Computed values

When MoP$_{2}$(111) [Cmc2$_{1}$] deposited on Bi$_{2}$Te$_{3}$(0001) [R-3m] is calculated with r²SCAN+rVV10 (remark: this method failed a lab check: work of separation), the work of separation is 0.554 J/m².
We ran r²SCAN+rVV10 on Y$_{5}$Ge$_{3}$(0001) [P6$_{3}$/mcm] deposited on MgTiO$_{3}$(0001) [R-3] (remark: this method failed a lab check: work of separation) and found that its work of separation is 2.17 J/m².
We ran r²SCAN+rVV10 on Fm-3m BaO(100) on P42/mnm GeO2(100) and found that its work of separation is 0.486 J/m², its shortest distance across is 2.88 Å and its interface dipole is -2.07 eV.
We ran r²SCAN+rVV10 on SrS(100) [Fm-3m] deposited on PbSe(100) [Fm-3m], coincidence cell 2 and found that its work of separation is 0.435 J/m², its shortest distance across is 2.97 Å and its interface dipole is -0.672 eV.
When Dy(10-10) [P6$_{3}$/mmc] deposited on Si$_{3}$Ge(110) [P-4m2] [diamond structure (100)] is calculated with r²SCAN+rVV10 (remark: this method failed a lab check: work of separation), the work of separation is 2.87 J/m².
We ran r²SCAN+rVV10 on Be$_{2}$C(111) [Fm-3m] deposited on Cu$_{2}$O(111) [Pn-3m] and found that its work of separation is 1.86 J/m², its shortest distance across is 1.58 Å and its interface dipole is -1.13 eV.
When P-3m1 Ag2F(10-10) on Pm-3m NbRh3(110) is calculated with r²SCAN+rVV10, the work of separation is 2.77 J/m², the shortest distance across is 2.01 Å and the contact potential is 1.03 eV.
We ran r²SCAN+rVV10 on RuO$_{2}$(110) [P4$_{2}$/mnm] deposited on HoMg(110) [Pm-3m] and found that its work of separation is 6.47 J/m², its shortest distance across is 2.00 Å and its contact potential is 1.72 eV.
When BaTe(100) [Fm-3m] deposited on HfZrO$_{4}$(001) [P-1] [baddeleyite (001)] is calculated with r²SCAN+rVV10, the work of separation is 0.965 J/m², the shortest distance across is 2.61 Å and the interface dipole is -1.08 eV.
When BiSe$_{2}$(100) [C2/m] deposited on BaSnO$_{3}$(100) [Pm-3m] is calculated with r²SCAN+rVV10, the work of separation is 1.04 J/m², the shortest distance across is 2.35 Å and the interface dipole is 0.877 eV.
When F-43m ZnTe(110) on P21/m HfSe3(001) is calculated with r²SCAN+rVV10, the work of separation is 0.202 J/m², the shortest distance across is 3.65 Å and the interface dipole is 0.0605 eV.
We ran r²SCAN+rVV10 on NaErS$_{2}$(10-14) [R-3m] deposited on BaSnO$_{3}$(110) [Pm-3m] and found that its work of separation is 0.940 J/m², its shortest distance across is 2.17 Å and its interface dipole is 0.253 eV.
When PbBrF(001) [P4/nmm] deposited on Ge(110) [Fd-3m], coincidence cell 2 is calculated with r²SCAN+rVV10, the work of separation is 0.129 J/m², the shortest distance across is 3.51 Å and the interface dipole is -0.220 eV.
We ran r²SCAN+rVV10 on KMgH$_{3}$(110) [Pm-3m] deposited on BaSnO$_{3}$(110) [Pm-3m], coincidence cell 4 and found that its work of separation is 1.54 J/m², its shortest distance across is 0.993 Å and its interface dipole is -1.01 eV.
When CaF$_{2}$(110) [Fm-3m] deposited on Si$_{3}$N$_{4}$(10-10) [P31c] is calculated with r²SCAN+rVV10, the work of separation is 1.74 J/m², the shortest distance across is 1.62 Å and the interface dipole is -1.29 eV.
We ran r²SCAN+rVV10 on Bi$_{2}$O$_{2}$Se(101) [I4/mmm] deposited on InS(010) [Pnnm] and found that its work of separation is 0.261 J/m², its shortest distance across is 3.17 Å and its interface dipole is -0.519 eV.
When Fm-3m Ir(110) on Pnnm InS(100) is calculated with r²SCAN+rVV10 (remark: this method failed a lab check: work of separation), the work of separation is 2.55 J/m².
When Fm-3m Pt(111) on P42/nmc ZrO2(101) is calculated with r²SCAN+rVV10 (remark: this method failed a lab check: work of separation), the work of separation is 1.37 J/m².
When Im-3 IrAs3(110) on F-43m CuI(110) is calculated with r²SCAN+rVV10, the work of separation is 1.03 J/m², the shortest distance across is 2.31 Å and the interface dipole is -0.391 eV.
We ran r²SCAN+rVV10 on Imma Zn2SnO4(001) [spinel (100)] on Pm-3m BaSnO3(110), fit 2 and found that its work of separation is 1.45 J/m², its shortest distance across is 2.06 Å and its interface dipole is 0.0536 eV.
We ran r²SCAN+rVV10 on HfO$_{2}$(001) [P4$_{2}$/nmc] deposited on BaSnO$_{3}$(100) [Pm-3m] and found that its work of separation is 1.69 J/m², its shortest distance across is 1.99 Å and its interface dipole is 0.881 eV.
When CeO$_{2}$(110) [Fm-3m] deposited on CaTiO$_{3}$(001) [Pnma] is calculated with r²SCAN+rVV10, the work of separation is 1.22 J/m², the shortest distance across is 2.33 Å and the interface dipole is -0.230 eV.
When ZnSe(110) [F-43m] deposited on Ag$_{2}$GeO$_{3}$(001) [P2$_{1}$2$_{1}$2$_{1}$] is calculated with r²SCAN+rVV10, the work of separation is 1.16 J/m², the shortest distance across is 1.90 Å and the interface dipole is -0.358 eV.
We ran r²SCAN+rVV10 on Fm-3m K2PdCl6(111) on R-3m La2GeI2(0001) and found that its work of separation is 0.188 J/m², its shortest distance across is 3.52 Å and its interface dipole is 0.912 eV.
We ran r²SCAN+rVV10 on Ru(10-10) [P6$_{3}$/mmc] deposited on NaYS$_{2}$(10-14) [R-3m], coincidence cell 2 (remark: this method failed a lab check: work of separation) and found that its work of separation is 1.72 J/m².
When LiTa$_{3}$O$_{8}$(110) [C2/c] deposited on InTaO$_{4}$(110) [P2/c] is calculated with r²SCAN+rVV10, the work of separation is 1.74 J/m², the shortest distance across is 1.88 Å and the interface dipole is 1.62 eV.
When AlF$_{3}$(01-12) [R-3c] deposited on InTaO$_{4}$(010) [P2/c] is calculated with r²SCAN+rVV10, the work of separation is 0.974 J/m², the shortest distance across is 1.93 Å and the interface dipole is 2.59 eV.
We ran r²SCAN+rVV10 on TiN(100) [Fm-3m] deposited on Tb$_{2}$O$_{2}$Te(101) [I4/mmm], coincidence cell 2 (remark: this method failed a lab check: work of separation) and found that its work of separation is 0.853 J/m².
When Ti$_{6}$O(10-10) [P-31c] deposited on GaN(10-10) [P6$_{3}$mc] is calculated with r²SCAN+rVV10 (remark: this method failed a lab check: work of separation), the work of separation is 3.49 J/m².
When P63/mmc TaS2(0001) on Fm-3m LaS(100) is calculated with r²SCAN+rVV10, the work of separation is 2.27 J/m², the shortest distance across is 2.78 Å and the contact potential is 4.13 eV.
We ran r²SCAN+rVV10 on MgO(100) [Fm-3m] deposited on CaHBr(001) [P4/nmm] and found that its work of separation is 0.253 J/m², its shortest distance across is 3.21 Å and its interface dipole is -0.160 eV.
When P-62m TaN(10-11) on C2/m Hf2Te(001) is calculated with r²SCAN+rVV10, the work of separation is 1.81 J/m², the shortest distance across is 2.18 Å and the contact potential is 0.610 eV.